Computed values

ZnInNO [Pmc21], (010) surface, 11.6 Å film by DFT (r2SCAN) → calculated bandgap 0.39 eV
SnGeSSe [Pmmn, No. 59], (100) face, 9.9 Å thin film by SG4 → calculated bandgap 0.00 eV
Hf2GaN [R3m, No. 160], (11-20) face, 4.8 Å thin film by hybrid DFT (HSE06) → calculated bandgap 0.00 eV
Ir3Rh [Pm-3m], (111) surface, 8.8 Å film by MS1 → calculated bandgap 0.00 eV
Au5Ag4Zn [P4/mmm], (110) surface, 8.1 Å film by hybrid DFT (HSE06) → calculated bandgap 0.00 eV
Pt4AuCu [P4/mmm, No. 123], (110) face, 9.8 Å thin film by r²SCAN+SOC → calculated bandgap 0.00 eV
YLuO3 [R3c, No. 161], (11-20) face, 11.4 Å thin film by r²SCAN+D3(BJ) → calculated bandgap 3.74 eV
zirconium monotelluride (ZrTe) [P4/nmm, No. 129] by sX-LDA → calculated bandgap 0.00 eV
MgHgS2, thin film exposing the (010) face, ~9 Å thick, indexed on the ordered crystal's axes by hybrid DFT (HSE06) → calculated bandgap 2.31 eV
Cs3K2AuAs2 [R-3m, No. 166], (11-20) face, 11.9 Å thin film by HISS → calculated bandgap 0.82 eV
Ni3Ge2 [R-3m, No. 166], (0001) face, 12.2 Å thin film by hybrid DFT (HSE06) → calculated bandgap 0.00 eV
Ca8Mg2Rh [C2/m, No. 12], (001) face, 13.4 Å thin film by hybrid DFT (HSE06) → calculated bandgap 0.00 eV
Zr2BN [Cmcm, No. 63] by HSE12s → calculated bandgap 0.00 eV
Li2RuBr6 [R-3, No. 148] by hybrid DFT (HSE06) → calculated bandgap 0.00 eV
Ti4AgZn, thin film exposing the (110) face, about 8 Å thick, with copper in place of the outermost silver by DFT-PBEsol → calculated bandgap 0.00 eV
Sn2HgS3 [I4/mmm, No. 139], (100) face, 3.9 Å thin film by HSE03+SOC → calculated bandgap 2.07 eV
monoclinic vanadium ditelluride, ultrathin sheet, layer count 1 by DFT (LDA) → calculated bandgap 0.00 eV
Ti6Ga2C [Fm-3m, No. 225] by hybrid DFT (HSE06) → calculated bandgap 0.00 eV
WReS3Se [Cm, No. 8], ultrathin sheet, 2L by HISS+SOC → calculated bandgap 0.00 eV
VSn, thin film exposing the (10-11) face, about 8 Å thick, with lead in place of the outermost tin by DFT-PBEsol → calculated bandgap 0.00 eV
WPt2 [Immm], (010) surface, 3.9 Å film by mTASK → calculated bandgap 0.00 eV
PbSnSSe [R3m, No. 160], (11-20) face, 4.2 Å thin film by DFT-PBEsol (remark: doubtful: the cells may differ in a second way, such as a distortion that only some of them made, so their differences needn't come from the stated change) → calculated bandgap 1.35 eV
La2AsTe [R-3m, No. 166], (10-10) face, 11.4 Å thin film by hybrid DFT (HSE06) → calculated bandgap 0.00 eV
Ba2CdBi2 [Cmc2_1, No. 36], (100) face, 10.0 Å thin film by HSEsol → calculated bandgap 0.74 eV
Y3CuAl3Si2 [P-62m, No. 189], (10-10) face, 11.9 Å thin film by hybrid DFT (HSE06) → calculated bandgap 0.00 eV
Y4Ag3Zn [P4/mmm, No. 123] by HISS → calculated bandgap 0.00 eV
Ag2HgSI2 [Cmc2_1, No. 36] by r²SCAN+rVV10 → calculated bandgap 1.73 eV
Zr2Se [P63/mmc], (11-20) surface, 6.9 Å film by hybrid DFT (HSE06) → calculated bandgap 0.00 eV
SrH4N2 [I4_1/amd, No. 141], (001) face, 13.6 Å thin film by optPBE-vdW → calculated bandgap 1.89 eV
Mo2SeTe3 [P2/m, No. 10], ultrathin sheet, 2L by rVV10 → calculated bandgap 0.95 eV
YGaAl2 [P4/mmm, No. 123] by DFT-PBEsol → calculated bandgap 0.00 eV
HfNbZr2Ti4As4 [Amm2] by hybrid DFT (HSE06) → calculated bandgap 0.00 eV